HZO (Cmmm), interstitial Ti atom (Ti_i), atoms exchanged with reservoirs of the pure elements; HSE06 (remark: a lower state may be missing; a hybrid suits this metal reservoir poorly; not checked against measurements); defect formation enthalpy with the Fermi energy at midgap: -2.64 eV; favoured charge state with the Fermi energy at the middle of the band gap: 4 e; charge-state +4 formation energy (EF at the VB maximum): -13.28 eV; charge-state +3 formation energy (EF at the VB maximum): -10.48 eV; charge-state +2 formation energy (EF at the VB maximum): -6.68 eV; charge-state +1 formation energy (EF at the VB maximum): -2.31 eV
alpha-GeSe (Pnma), Na on Ge's site, with the pure elements as reservoirs; rev-vdW-DF2 with HSE06 band edges (remark: not checked against measurements); defect formation enthalpy with the Fermi energy at midgap: -1.23 eV; favoured charge state with the Fermi energy at the middle of the band gap: -1 e
WO3 (P21/c), Mo on W's site, with the pure elements as reservoirs; HSE06 (remark: a hybrid suits this metal reservoir poorly; not checked against measurements); defect formation enthalpy with the Fermi energy at midgap: 1.08 eV; favoured charge state with the Fermi energy at the middle of the band gap: 0.00 e; charge-state +2 formation energy (EF at the VB maximum): -0.38 eV; charge-state 0 formation energy (EF at the VB maximum): 1.08 eV
w-aluminum nitride, Fe replacing Al (Fe_Al), atoms exchanged with reservoirs of the pure elements; r²SCAN with HSE06 band edges (remark: not checked against measurements); defect formation enthalpy with the Fermi energy at midgap: 3.58 eV; favoured charge state with the Fermi energy at the middle of the band gap: 0.00 e
cubic zinc selenide, N replacing Se (N_Se), atoms exchanged with reservoirs of the pure elements; r²SCAN with HSE06 band edges (remark: not checked against measurements); defect formation enthalpy with the Fermi energy at midgap: 2.45 eV; favoured charge state with the Fermi energy at the middle of the band gap: -1 e
zinc-blende InAs (F-43m), Sr on In's site, with the pure elements as reservoirs; HSE06 (remark: not checked against measurements); defect formation enthalpy with the Fermi energy at midgap: 0.65 eV; favoured charge state with the Fermi energy at the middle of the band gap: 0.00 e; charge-state 0 formation energy (EF at the VB maximum): 0.65 eV; charge-state -1 formation energy (EF at the VB maximum): 0.89 eV
cubic aluminum arsenide, P replacing As (P_As), atoms exchanged with reservoirs of the pure elements; rev-vdW-DF2 with HSE06 band edges (remark: not checked against measurements); defect formation enthalpy with the Fermi energy at midgap: -0.26 eV; favoured charge state with the Fermi energy at the middle of the band gap: 0.00 e
monoclinic arsenic triselenide (P21/c), interstitial O atom (O_i), atoms exchanged with reservoirs of the pure elements; rev-vdW-DF2 with HSE06 band edges (remark: a lower state may be missing; not checked against measurements); defect formation enthalpy with the Fermi energy at midgap: -0.75 eV; favoured charge state with the Fermi energy at the middle of the band gap: 0.00 e
α-silicon nitride, As replacing N (As_N), at the 6c position, 3 × Si at ⟨d⟩ = 1.73 Å, Δμ = 0 for every species exchanged, relative to its elemental phase; r²SCAN with HSE06 band edges (remark: not converged with the cell's size; not checked against measurements); defect formation enthalpy with the Fermi energy at midgap: 6.19 eV; favoured charge state with the Fermi energy at the middle of the band gap: 0.00 e
2H-WSe2 (P63/mmc), Rh on W's site, with the pure elements as reservoirs; rev-vdW-DF2 with HSE06 band edges (remark: not checked against measurements); defect formation enthalpy with the Fermi energy at midgap: 2.75 eV; favoured charge state with the Fermi energy at the middle of the band gap: 0.00 e
zincblende aluminum phosphide, Sb replacing Al (Sb_Al), atoms exchanged with reservoirs of the pure elements; rev-vdW-DF2 with HSE06 band edges (remark: not checked against measurements); defect formation enthalpy with the Fermi energy at midgap: 2.88 eV; favoured charge state with the Fermi energy at the middle of the band gap: 1 e
zinc telluride (F-43m), As replacing Te (As_Te), atoms exchanged with reservoirs of the pure elements; r²SCAN+rVV10 with HSE06 band edges (remark: not checked against measurements); defect formation enthalpy with the Fermi energy at midgap: 0.55 eV; favoured charge state with the Fermi energy at the middle of the band gap: -1 e
β-silicon carbide, Zn replacing C (Zn_C), atoms exchanged with reservoirs of the pure elements; r²SCAN with HSE06 band edges (remark: not converged with the cell's size; not checked against measurements); defect formation enthalpy with the Fermi energy at midgap: 6.58 eV; favoured charge state with the Fermi energy at the middle of the band gap: 1 e
tetragonal lead titanate (P4mm), Ge replacing Ti (Ge_Ti), atoms exchanged with reservoirs of the pure elements; r²SCAN with HSE06 band edges (remark: not checked against measurements); defect formation enthalpy with the Fermi energy at midgap: 5.03 eV; favoured charge state with the Fermi energy at the middle of the band gap: 0.00 e
cuprite (cuprous oxide), Na replacing Cu (Na_Cu), atoms exchanged with reservoirs of the pure elements; HSE06 (remark: not checked against measurements); defect formation enthalpy with the Fermi energy at midgap: -1.02 eV; favoured charge state with the Fermi energy at the middle of the band gap: 0.00 e; charge-state 0 formation energy (EF at the VB maximum): -1.02 eV
zirconia (P42/nmc), S replacing O (S_O), atoms exchanged with reservoirs of the pure elements; HSE06 (remark: not checked against measurements); defect formation enthalpy with the Fermi energy at midgap: 5.17 eV; favoured charge state with the Fermi energy at the middle of the band gap: 0.00 e; charge-state +2 formation energy (EF at the VB maximum): -0.10 eV; charge-state 0 formation energy (EF at the VB maximum): 5.17 eV
ZB indium phosphide, H replacing P (H_P), atoms exchanged with reservoirs of the pure elements; HSE06 (remark: not checked against measurements); defect formation enthalpy with the Fermi energy at midgap: 2.83 eV; favoured charge state with the Fermi energy at the middle of the band gap: 0.00 e; charge-state +2 formation energy (EF at the VB maximum): 1.43 eV; charge-state 0 formation energy (EF at the VB maximum): 2.83 eV
tetragonal rutile tin dioxide, interstitial Fe atom (Fe_i), atoms exchanged with reservoirs of the pure elements; rev-vdW-DF2 with HSE06 band edges (remark: a lower state may be missing; an unsure finite-size correction; not checked against measurements); defect formation enthalpy with the Fermi energy at midgap: -0.07 eV; favoured charge state with the Fermi energy at the middle of the band gap: 3 e
wurtzite gallium nitride, Co replacing Ga (Co_Ga), atoms exchanged with reservoirs of the pure elements; HSE06 (remark: a hybrid suits this metal reservoir poorly; not checked against measurements); defect formation enthalpy with the Fermi energy at midgap: 1.92 eV; favoured charge state with the Fermi energy at the middle of the band gap: -1 e; charge-state +1 formation energy (EF at the VB maximum): 1.96 eV; charge-state 0 formation energy (EF at the VB maximum): 2.06 eV; charge-state -1 formation energy (EF at the VB maximum): 3.53 eV
alpha-Al2O3 (R-3c), Fe on Al's site, with the pure elements as reservoirs; HSE06 (remark: a hybrid suits this metal reservoir poorly; not checked against measurements); defect formation enthalpy with the Fermi energy at midgap: 3.90 eV; favoured charge state with the Fermi energy at the middle of the band gap: 0.00 e; charge-state +2 formation energy (EF at the VB maximum): 2.26 eV; charge-state +1 formation energy (EF at the VB maximum): 2.76 eV; charge-state 0 formation energy (EF at the VB maximum): 3.90 eV; charge-state -1 formation energy (EF at the VB maximum): 8.12 eV
cubic La2O3 (Ia-3), interstitial Li, with the pure elements as reservoirs; r²SCAN with HSE06 band edges (remark: a lower state may be missing; not checked against measurements); defect formation enthalpy with the Fermi energy at midgap: -1.17 eV; favoured charge state with the Fermi energy at the middle of the band gap: 1 e
normal spinel magnesium aluminate, interstitial N atom (N_i), atoms exchanged with reservoirs of the pure elements; r²SCAN with HSE06 band edges (remark: a lower state may be missing; not checked against measurements); defect formation enthalpy with the Fermi energy at midgap: 5.89 eV; favoured charge state with the Fermi energy at the middle of the band gap: 0.00 e
GeAsSe (Pnna), interstitial F atom (F_i), atoms exchanged with reservoirs of the pure elements; r²SCAN+rVV10 with HSE06 band edges (remark: a lower state may be missing; not checked against measurements); defect formation enthalpy with the Fermi energy at midgap: -1.88 eV; favoured charge state with the Fermi energy at the middle of the band gap: -1 e
GeSi3 (P-4m2), B on Si's site, an ordered alloy, on the 1c site with 4 Si neighbours at a mean 2.36 Å, with the pure elements as reservoirs; HSE06 (remark: not checked against measurements); defect formation enthalpy with the Fermi energy at midgap: 0.73 eV; favoured charge state with the Fermi energy at the middle of the band gap: -1 e; charge-state -1 formation energy (EF at the VB maximum): 1.19 eV